First-principles data

NbNi3 (space group Pmmn), -1% uniaxial strain along [100] by PET-OMAD-S (machine-learned potential) -> elastic strain energy 1.044 meV per atom, axial stress under uniaxial loading (tensile positive) -2.805 GPa
Hf3Rh (space group Cmcm, No. 63) by HSE06 hybrid DFT -> Debye temperature from elastic constants 202.2 K
Hg7S5SeTe (space group R3m, No. 160) by r2SCAN meta-GGA -> E_form -0.18 eV per atom
CsCl-type TiCo by r2SCAN meta-GGA -> net magnetic moment μ 0.45 μB per atom